First-principles data

Formula	Symmetry	System	Method	Remark	Result
Mg2CdZnTe4	I-42m	Sb substituting for Cd, 1 in 4	DFT-HSE06	-	calculated energy gap between occupied and unoccupied states 0.000 eV
Ba$_{6}$Ni$_{5}$O$_{15}$	R32	-	r²SCAN+rVV10	doubtful: it includes the strain energy of another functional's geometry	E$_{f}$ -2.10 eV/atom
CaRuP	P4/nmm	(101) surface, 10.4 Å film	DFT-HSE06	doubtful: the cells may differ in a second way, such as a distortion that only some of them made, so their differences needn't come from the stated change	vacuum work function 3.34 eV
Rb2OsF6	Fm-3m	neutral F vacancy, 36-atom cell	r²SCAN+D3(BJ)-ATM	-	spin polarisation of the electronic states near the Fermi level -99.96 %; net spin magnetization integrated over the cell 9 Bohr magnetons; largest on-site spin moment 1.676 Bohr magnetons
B2 RuV	Pm-3m	substitutional Pb on the Ru site (Pb$_{Ru}$), 1-in-16 replacement	optB88-vdW	doubtful: it includes the strain energy of another functional's geometry	substitution energy E$_{sub}$ 3.36 eV
Al$_{6}$CrTi	P4/mmm	neutral Cr vacancy (V$_{Cr}$), 32-atom host supercell	DFT-HSE06	-	density of states within about 0.4 eV of the Fermi energy 0.266 states/eV per atom; spin polarisation of the electronic states near the Fermi level -23.99 %; net spin magnetization integrated over the cell 5.811 Bohr magnetons; largest on-site spin moment 3.226 Bohr magnetons
IrNiCu4	P4/mmm	(110) surface, 9.2 Å film	DFT-r2SCAN	-	density of states within about 0.2 eV of the Fermi energy 1.002 states/eV per atom
Hf$_{6}$IrSb$_{2}$	P31m	substitutional Bi on the Sb site (Bi$_{Sb}$), 1-in-6 replacement	DFT-HSE06	-	density of states within about 0.4 eV of the Fermi energy 0.441 states/eV per atom
AlCuNiZn	P4mm	neutral Zn vacancy (V$_{Zn}$), pure-element reservoirs, 32-atom supercell	DFT-r2SCAN	-	formation enthalpy 1.57 eV
Hf2ZrNi2Pd2As4	Fmm2	-	optB88-vdW	doubtful: it includes the strain energy of another functional's geometry	mixing energy relative to Hf$_{2}$ZrNi$_{4}$As$_{4}$ and Hf$_{2}$ZrPd$_{4}$As$_{4}$ in the I-42m structure 7.064 meV/atom
Cu4NiAgAl6	I4/mmm	-	PET-OMat-S (machine-learned potential)	doubtful: the cell and its end members may not have kept one structure	mixing energy relative to Cu$_{2}$NiAl$_{3}$ and Cu$_{2}$AgAl$_{3}$ in the P4/mmm structure 39.01 meV/atom
Ag$_{3}$Co$_{3}$Ni$_{2}$	Cmmm	-	PET-OMat-S (machine-learned potential)	doubtful: the cell and its end members may not have kept one structure	mixing energy relative to Ni$_{5}$Ag$_{3}$ and Co$_{5}$Ag$_{3}$ in the Cmmm structure 17.09 meV/atom
Cu$_{2}$HgS$_{2}$SiTe$_{2}$	Fmm2	-	PET-MAD-S 1.6 (machine-learned potential)	-	E$_{f}$ -0.29 eV/atom
Ba5Ca	P4/mmm	(110) surface, 10.3 Å film	DFT-r2SCAN	-	vacuum work function 2.42 eV
Mg$_{3}$Ru	I4/mmm	neutral Ru vacancy (V$_{Ru}$), 32-atom host supercell	DFT-r2SCAN	-	mean outward NN displacement Δr around the defect 0.066 Å; maximum change in position of a host atom 0.102 Å
NiSiTa	R-3m	substitutional Al on the Si site (Al$_{Si}$), 1-in-8 replacement	DFT-PBEsol	-	density of states within about 0.4 eV of the Fermi energy 0.566 states/eV per atom